| compound | space group | method | interband ε2 (0.5 eV) | interband ε2 (0.75 eV) | interband ε2 (1 eV) | interband ε2 (1.25 eV) | interband ε2 (1.5 eV) | interband ε2 (2 eV) |
|---|---|---|---|---|---|---|---|---|
| Cs4RbAu2H | No. 12 | r²SCAN | 8.2 | 7.4 | 5.3 | 4.1 | 3.4 | 1.6 |